DFT results

At the DFT-HSE06 level, the B_Si–Au_Si pair in c-silicon (charge 0, spin 1, about C1 symmetry, nucleus: Si with 3 Si at 2.34 to 2.37 Å and 1 Au at 2.49 Å, 4.07 Å from the atom with the most spin) (remark: the ground state is unsure; the isotropic part lacks core polarization) shows a smallest-magnitude principal value of the ²⁹Si hyperfine tensor of -50.0 MHz, a ²⁹Si hyperfine parameter A2 (principal values ordered by magnitude) of -50.9 MHz and a ²⁹Si HF tensor principal value Aii (largest in magnitude) of -94.5 MHz.